{"compound": "a-In-Ga-Zn-O (In:Ga:Zn = 3:1:1) containing an O_i defect", "system": "at a site where it rests at charge 0 as a peroxide ion, with O bonded to Zn at 2.00 Å, In at 2.19 Å, In at 2.21 Å, and O bonded to In at 2.33 Å, In at 2.42 Å, Zn at 2.50 Å, In at 2.55 Å", "method": "hybrid DFT (HSE06)", "remark": "a learned potential made the glass; not checked against measurements, and a related check on crystals missed; a single hole may be bound too weakly; one site in one model", "effective correlation energy U [eV]": -0.29}